Calculated properties

Calculations on a RhAl(001)/PbZr<sub>0.5</sub>Ti<sub>0.5</sub>O<sub>3</sub>(001)/RhAl(001) capacitor (P4mm film, Rh-terminated electrodes) under short-circuit boundary conditions (17 cation planes thick, ending in (Zr,Ti)O2, ordered alloy, CsCl-type RhAl strained to fit the film, abrupt single-domain model, at the interface that the polarization points away from) with r2SCAN+rVV10 (remark: not checked against measurements; the electrode is strained by up to 5.2%) yield an interfacial O–Rh contact density (O in the film, Rh in the electrode) of 12.6 per nm², a shortest contact distance between film O and electrode Rh atoms of 2.07 Å, an average contact length d<sub>avg</sub> from oxygen in the film to rhodium in the electrode of 2.07 Å, an interfacial Zr–Rh contact density (Zr in the film, Rh in the electrode) of 12.6 per nm², a shortest contact distance between film Zr and electrode Rh atoms of 3.07 Å and an average contact length d<sub>avg</sub> from zirconium in the film to rhodium in the electrode of 3.07 Å.